Simulation summary

We ran r2SCAN+rVV10//rev-vdW-DF2 on the reaction Ru(Me-amd)2(CO)2* → Ru(Me-amd)2(CO)* + CO* on Ru(0001) precovered with 3.8 NH per nm² (1.59 nm² cell, Me-amd: N,N'-dimethylacetamidinate) (remark: the same calculation in rev-vdW-DF2 missed its lab check on clean surfaces' barriers) and found that its barrier height from the adsorbed reactant to the transition state is 0.35 eV and its TS energy vs. gas-phase reactant is -4.11 eV.